{"compound": "ZrHf₂C₂N", "space_group": "P3m1", "system": "Hf-site Sn (next to 6 C), biaxial ε_∥ = +2.4% on (0001), 25% Sn", "method": "PBE", "DOS near E_F (about ±0.4 eV) [states/eV per atom]": 0.226}
{"compound": "copper aluminum telluride", "space_group": "R3̄m", "system": "Cu-site Cd, site fraction 1/7", "method": "PBEsol", "remark": "doubtful", "DOS near E_F (about ±0.4 eV) [states/eV per atom]": 0.349}
{"compound": "Mo₄ZrHf", "space_group": "F4̄3m", "method": "WC", "DOS near E_F (about ±0.4 eV) [states/eV per atom]": 0.593}
{"compound": "InZr₂C MAX phase", "system": "In-site Cd, site fraction 1/8", "method": "PBEsol", "DOS near E_F (about ±0.4 eV) [states/eV per atom]": 0.401}
{"compound": "fcc cobalt", "system": "substitutional Sn atom, site fraction 1/27", "method": "PBE", "DOS near E_F (about ±0.4 eV) [states/eV per atom]": 1.131, "electron spin polarization in an energy window around E_F [%]": -64.19, "largest single-site spin moment (m_max) [μ_B]": 1.684}
{"compound": "Ti₅NiBPb₂", "space_group": "Amm2", "method": "PBEsol", "DOS near E_F (about ±0.4 eV) [states/eV per atom]": 1.098, "electron spin polarization in an energy window around E_F [%]": -4.31, "largest single-site spin moment (m_max) [μ_B]": 0.222}
{"compound": "SnGeTeSe₃", "system": "atomically thin sheet", "method": "PBEsol", "DOS near E_F (about ±0.4 eV) [states/eV per atom]": 0.325, "mixing enthalpy ΔH_mix with respect to SnGeSe₄ and SnGeTe₄ in the same 2D structure [meV/atom]": 4.590}
{"compound": "copper(II) oxide", "space_group": "P4₂/mmc", "method": "WC", "DOS near E_F (about ±0.4 eV) [states/eV per atom]": 0.564}
{"compound": "NbTiCN", "space_group": "I4̄m2", "method": "PBEsol", "DOS near E_F (about ±0.4 eV) [states/eV per atom]": 0.346, "energy of mixing ΔE_mix (reference states: TiNbN₂ and TiNbC₂, both in space group P4/mmm) [meV/atom]": -30.83}
{"compound": "PdPtSi₂", "space_group": "P2₁/m", "system": "Si-site Ge (site 1 of 2), doped with 12.5% germanium", "method": "PBEsol", "DOS near E_F (about ±0.4 eV) [states/eV per atom]": 0.254}
{"compound": "NbVSe₄", "space_group": "P6̄m2", "system": "neutral Se vacancy (next to 3 V), supercell of 24 atoms", "method": "PBE+D3(BJ)", "DOS near E_F (about ±0.4 eV) [states/eV per atom]": 0.631, "total spin magnetic moment of the cell [μ_B]": 0.008, "largest single-site spin moment (m_max) [μ_B]": 0.001}
{"compound": "copper", "space_group": "Fm3̄m", "method": "LDA", "DOS near E_F (about ±0.4 eV) [states/eV per atom]": 0.277}
{"compound": "Ti₅Te₄", "space_group": "I4/m", "method": "revTPSS", "DOS near E_F (about ±0.4 eV) [states/eV per atom]": 0.782}
{"compound": "CoTiSi", "space_group": "P31m", "system": "neutral Ti vacancy, supercell of 27 atoms", "method": "PBE", "DOS near E_F (about ±0.4 eV) [states/eV per atom]": 0.740}
{"compound": "lutetium nickel borocarbide", "space_group": "I4/mmm", "system": "Ni-site Al, doped with 10% aluminum", "method": "PBE", "DOS near E_F (about ±0.4 eV) [states/eV per atom]": 0.432}
{"compound": "Ti₃ScN₄", "space_group": "Cmmm", "system": "N-site C (next to 1 Sc and 5 Ti), doped with 25% carbon", "method": "r²SCAN", "DOS near E_F (about ±0.4 eV) [states/eV per atom]": 0.293}